formula, space group, functional, single-crystal elastic constant C11 [GPa], single-crystal elastic constant C12 [GPa], single-crystal elastic constant C13 [GPa], single-crystal elastic constant C22 [GPa], single-crystal elastic constant C23 [GPa], single-crystal elastic constant C33 [GPa]
orthorhombic TaPtCu, Imm2, r²SCAN, 392, 193, 106, 312, 203, 432